{"compound": "PdSe₂", "space_group": "Pbca", "method": "rev-vdW-DF2", "density of states N(E) averaged over approximately E_F ± 0.4 eV [states/eV per atom]": 0.577}
{"compound": "SrZrAg2Ga2", "space_group": "Imm2", "method": "PBE", "remark": "without LO-TO splitting", "highest optical phonon frequency at Γ [cm-1]": 190}
{"compound": "cubic InAs", "space_group": "F-43m", "method": "PBE", "remark": "doubtful", "arithmetic mean of the Voigt and Reuss shear moduli [GPa]": 22.09, "E_Hill [GPa]": 57.51, "elastic constant C11 [GPa]": 67.59, "elastic constant C12 [GPa]": 38.67, "elastic constant C44 [GPa]": 29.35, "Poisson's ratio ν_H in the Hill approximation": 0.302, "experimental value": "shear modulus = 28 GPa, Young's modulus = 74 GPa, C11 = 83.3 GPa (cubic ZnS structure), C12 = 45.26 GPa (single crystal, 293 K), C44 = 39.59 GPa (zincblende, 298 K, n-type, ultrasound), Poisson's ratio = 0.28 (polycrystal)"}
{"compound": "MoSTe", "space_group": "P-3m1", "system": "sheet, 2 layers", "method": "LDA", "ionization energy [eV]": 6.05}